First-principles data

## InCu₃O₂ (space group R3̄m), (0001)-oriented surface, 9.7 Å slab
GGA-PBEsol results
mean nearest-neighbour distance: 1.917 Å
extent of the slab's atomic coordinates along the surface normal: 7.997 Å
shortest interatomic distance d_min: 1.816 Å